layer of Si adatoms on the (111) surface of Mo, surface cell area 1.2 nm² / rev-vdW-DF2 (remark: lies above a mixture of thinner and denser layers in rev-vdW-DF2) / average formation energy per adsorbate with respect to SiH₄ and H₂ gases, 2.5 adsorbates/nm²: -1.91 eV